Simulation summary

According to DFT (r2SCAN), a fluorine interstitial defect (Fᵢ) in zinc-blende AlAs (F4̄3m, no. 216) (charge state -1) has a smallest eigenvalue of the on-site force-constant matrix of F of 3.6 eV/Å², an on-site IFC of F (intermediate axis) of 6.0 eV/Å² and an on-site IFC of F (stiffest axis) of 6.5 eV/Å².